At the r2SCAN level, InS (Pnnm) (-0.8% biaxial strain in the (001) plane) shows an energy relative to the unstrained cell of 0.976 meV/atom and a mean in-plane stress, positive in tension of -0.738 GPa.